Computed values

When the (010) surface plane of orthorhombic PdTeO4 (space group Cmmm, no. 65) is calculated with r²SCAN, the γ_surf is 0.68 J m⁻².

When the (10-17) surface plane of rhombohedral AlRe3HfSc (space group R3m, no. 160) is calculated with r²SCAN, the γ_surf is 2.55 J m⁻².

When triclinic GaRbSi2S6 (space group P1, no. 1) is calculated with r²SCAN, the G-modulus is 19 GPa and the Young's modulus E is 46 GPa.

When orthorhombic CaBaSiO4 (space group P212121, no. 19) is calculated with HSE, the calculated min. direct gap is 6.77 eV.

We ran r²SCAN on orthorhombic PtY2Ge (space group Amm2, no. 38) and found that its formation enthalpy is -1.18 eV/atom.

We ran r2SCAN+D4 on AlGeTe (space group P-3m1) and found that its G-modulus is 19 GPa and its Young's modulus E is 47 GPa.

We ran r2SCAN+rVV10 on rhombohedral ScPbTe2 (space group R-3m, no. 166) and found that its ρ_calc is 6.90 g cm⁻³, its formation energy with respect to competing phases is 186 meV per atom, its atomization energy per atom is 3.92 eV/atom and its total DOS at the Fermi energy is 0.51 per eV per atom.

We ran r²SCAN on Cr2WMo2O12 (space group Pbcn) and found that its volume per atom is 16.0 Å³/atom.

We ran the study of adsorption in HSE06+D4 (starting from r2SCAN's structures) on the (11-20) surface plane of trigonal Al2Ni3Ti (space group P-3m1, no. 164) and found that its energy of adsorption of hydrogen from D4-corrected HSE06 is -0.73 eV, its energy of adsorption of nitrogen from D4-corrected HSE06 is -1.33 eV and its HSE06-D4 adsorption energy of H relative to that of N is 0.60 eV.

When monoclinic HfNTe (space group C2/c, no. 15) is calculated with HSEsol, the formation enthalpy is -1.29 eV/atom.

When LiUO2(AsO4)·4H2O (space group P4/n) is calculated with r2SCAN+D4, the total magnetic moment per atom is 0.00 μB/atom.

When rhombohedral Ti6Li2NaB14 (space group R-3m, no. 166) is calculated with r²SCAN, the ρ_calc is 3.48 g cm⁻³, the formation energy with respect to competing phases is 13 meV per atom, the atomization energy per atom is 6.08 eV/atom and the total DOS at the Fermi energy is 0.10 per eV per atom.

When cubic V7Te (space group F4132, no. 210) is calculated with r²SCAN, the formation enthalpy is -0.13 eV/atom.

When orthorhombic Ag2Ba3O5 (space group Pbca, no. 61) is calculated with r²SCAN, the total magnetic moment per atom is 0.00 μB/atom.

When Zr2InN (space group P63/mmc) is calculated with r²SCAN, the ρ_calc is 7.39 g cm⁻³, the formation energy with respect to competing phases is -18 meV per atom, the atomization energy per atom is 5.86 eV/atom and the total DOS at the Fermi energy is 0.40 per eV per atom. Experimentally, Zr2InN (P63/mmc) has a density of 7.53 g/cm³ (hexagonal, X-ray density).

We ran r²SCAN on orthorhombic TiCrNaO4 (space group Pmc21, no. 26) and found that its ρ_calc is 4.37 g cm⁻³ and its atomization energy per atom is 5.70 eV/atom.

When monoclinic GaCsTe2 (space group C2/c, no. 15) is calculated with r²SCAN, the bulk modulus B is 11 GPa.

When monoclinic AlGa3O6 (space group P21/m, no. 11) (carriers: electrons) is calculated with HSE, the HSE06 conduction-band effective mass in the light-mass direction is 0.30 mₑ, the HSE06 electron effective mass along the heaviest direction is 0.35 mₑ, the assured conduction-band density of states effective mass at the HSE06 level is 0.32 mₑ, the electron Fermi-surface complexity factor calculated with the HSE06 hybrid functional is 1, the assured Nv*K* for electrons (HSE06) is 1 and the min[E_CB2(k) − E_CB1(k)] for k near the CBM (HSE06) is 1.64 eV.

We ran r²SCAN on monoclinic CdCo8MgB8 (space group P2/c, no. 13) and found that its bulk modulus B is 185 GPa.

We ran HSE on monoclinic Cd2Ag2P3S9 (space group C2/m, no. 12) and found that its calculated energy gap is 2.75 eV.

We ran GGA-PBEsol on Zr5Ge3O16 (space group P-4) and found that its volume per atom is 10.6 Å³/atom.

We ran r2SCAN+rVV10 on monoclinic Sc2CaSe4 (space group P2/m, no. 10) and found that its bulk modulus B is 52 GPa.

We ran r²SCAN on the (312) surface plane of tetragonal Rh2TiHf (space group I4/mmm, no. 139) and found that its γ_surf is 1.85 J m⁻².

We ran r2SCAN+rVV10 on rhombohedral In11Bi2Se16 (space group R-3m, no. 166) and found that its total magnetic moment per atom is 0.00 μB/atom.

When tetragonal Ir14Er6CaSrSi14 (space group P4mm, no. 99) is calculated with r2SCAN, for its lowest face, the surface formation energy per unit area is 0.37 J m⁻² and the electron work function is 2.66 eV.

We ran r²SCAN on orthorhombic Cd2O4C (space group Pnma, no. 62) and found that its bulk modulus B is 79 GPa.

When the neutral point defect V_Se in rhombohedral Mo6ThSe8 (space group R-3, no. 148) is calculated with r2SCAN+rVV10, the M_tot(with vacancy) − M_tot(pristine) is 0.00 Bohr magnetons.

When W5Al8 (space group I4/m) is calculated with r²SCAN, the formation enthalpy is 0.02 eV/atom.

When the (311) surface plane of spinel Hf3N4 is calculated with r²SCAN, the r2SCAN E_ads(CH4, molecular) is -0.49 eV.

We ran HSE on rhombohedral RhZnCuO3 (space group R3m, no. 160) and found that its volume per atom is 11.8 Å³/atom.

When Sc3Se3S (space group I4132) is calculated with r²SCAN, the γ (most stable face and termination) is 0.50 J m⁻² and the Φ (lowest-energy face, lowest-energy termination) is 3.87 eV.

When trigonal Hf3MgN (space group P-3m1, no. 164) is calculated with r²SCAN, the ρ_calc is 10.45 g cm⁻³, the formation energy with respect to competing phases is 74 meV per atom, the atomization energy per atom is 5.88 eV/atom and the total DOS at the Fermi energy is 0.67 per eV per atom.